DFT results

1. Ag1 Li1 O1 [I4/mmm]: DFT (r2SCAN) direction-averaged CLTE at 300 K (full QHA with r2SCAN) 14.4 ppm/°C, absolute ratio of negative- to positive-Grüneisen mode contributions to thermal expansion at 300 K, calculated with r²SCAN 5 %
2. Mg2 S3 Zn1 [Cc]: r2SCAN+rVV10 direction-averaged CLTE at 300 K (full QHA with r2SCAN) 5.5 ppm/°C, absolute ratio of negative- to positive-Grüneisen mode contributions to thermal expansion at 300 K, calculated with r²SCAN 28 %, absolute deviation of the average CLTE at 300 K from 17 × 10⁻⁶/K, calculated with vdW-corrected r²SCAN 11.59 ppm/°C
3. Cd1 Cs1 Dy1 Te3 [Cmcm]: r2SCAN+rVV10 direction-averaged CLTE at 300 K (full QHA with r2SCAN) 23.5 ppm/°C, absolute ratio of negative- to positive-Grüneisen mode contributions to thermal expansion at 300 K, calculated with r²SCAN 0.00 %, adiabatic temperature rise per unit pressure at 300 K from dispersion-corrected r2SCAN 16.71 K/GPa
4. Be1 Cu2 Ge1 Se4 [I-4]: DFT (r2SCAN) direction-averaged CLTE at 300 K (full QHA with r2SCAN) 10.7 ppm/°C, absolute ratio of negative- to positive-Grüneisen mode contributions to thermal expansion at 300 K, calculated with r²SCAN 2 %
5. Cu2SiSe2S [Cmc21]: DFT (r2SCAN) direction-averaged CLTE at 300 K (full QHA with r2SCAN) 12.2 ppm/°C, absolute ratio of negative- to positive-Grüneisen mode contributions to thermal expansion at 300 K, calculated with r²SCAN 1 %
6. Cd1 S1 [P6<sub>3</sub>mc]: DFT (r2SCAN) direction-averaged CLTE at 300 K (full QHA with r2SCAN) 4.1 ppm/°C, absolute ratio of negative- to positive-Grüneisen mode contributions to thermal expansion at 300 K, calculated with r²SCAN 51 %; vs lab value: Cd1 S1 (hexagonal, P63mc): linear thermal expansion coefficient = 4 10⁻⁶/K (300 K)
7. Ti3Zn2O [P4132]: DFT (r2SCAN) direction-averaged CLTE at 300 K (full QHA with r2SCAN) 10.6 ppm/°C, absolute ratio of negative- to positive-Grüneisen mode contributions to thermal expansion at 300 K, calculated with r²SCAN 0.00 %
8. MgB4 [Pnma]: r2SCAN+rVV10 direction-averaged CLTE at 300 K (full QHA with r2SCAN) 6.1 ppm/°C, absolute ratio of negative- to positive-Grüneisen mode contributions to thermal expansion at 300 K, calculated with r²SCAN 0.00 %
9. O9 Te4 [R-3]: r2SCAN+rVV10 direction-averaged CLTE at 300 K (full QHA with r2SCAN) 9.5 ppm/°C, absolute ratio of negative- to positive-Grüneisen mode contributions to thermal expansion at 300 K, calculated with r²SCAN 0.00 %
10. sulvanite Cu3NbSe4 [P-43m]: DFT (r2SCAN) direction-averaged CLTE at 300 K (full QHA with r2SCAN) 14.7 ppm/°C, absolute ratio of negative- to positive-Grüneisen mode contributions to thermal expansion at 300 K, calculated with r²SCAN 3 %
11. Ni1 Si3 Y1 [Cmmm]: DFT (r2SCAN) direction-averaged CLTE at 300 K (full QHA with r2SCAN) 9.7 ppm/°C, absolute ratio of negative- to positive-Grüneisen mode contributions to thermal expansion at 300 K, calculated with r²SCAN 0.00 %
12. Ru1 Se1 Te1 [P2<sub>1</sub>3]: r2SCAN+rVV10 direction-averaged CLTE at 300 K (full QHA with r2SCAN) 7.6 ppm/°C, absolute ratio of negative- to positive-Grüneisen mode contributions to thermal expansion at 300 K, calculated with r²SCAN 0.00 %
13. Hf1 O4 Sn1 [Cmmm]: DFT (r2SCAN) direction-averaged CLTE at 300 K (full QHA with r2SCAN) 3.3 ppm/°C, absolute ratio of negative- to positive-Grüneisen mode contributions to thermal expansion at 300 K, calculated with r²SCAN 12 %, lowest linear thermal expansion coefficient in any direction at 300 K (r2SCAN) 2.1 ppm/°C, maximum coefficient of linear thermal expansion in any direction at 300 K (r2SCAN) 4.9 ppm/°C
14. Zn<sub>2</sub>SiO<sub>4</sub>-III: r2SCAN+rVV10 direction-averaged CLTE at 300 K (full QHA with r2SCAN) 2.1 ppm/°C, absolute ratio of negative- to positive-Grüneisen mode contributions to thermal expansion at 300 K, calculated with r²SCAN 45 %; vs lab value: Zn2SiO4 (willemite, R-3): linear thermal expansion coefficient = 3 10⁻⁶/K
15. As2 Rh1 [P2<sub>1</sub>/c]: DFT (r2SCAN) direction-averaged CLTE at 300 K (full QHA with r2SCAN) 7.3 ppm/°C, absolute ratio of negative- to positive-Grüneisen mode contributions to thermal expansion at 300 K, calculated with r²SCAN 0.00 %